{"formula": "W5MoN6", "sg": "P-6m2", "xc": "MACE-MPA-0 (machine-learned potential)", "min. optical phonon freq. at Γ (imag. as negative) [cm⁻¹]": 61.56}
{"formula": "monoclinic Hf₃S₄Se₂", "sg": "Cm, #8", "xc": "optB88-vdW", "remark": "doubtful", "me* [mₑ]": 0.56}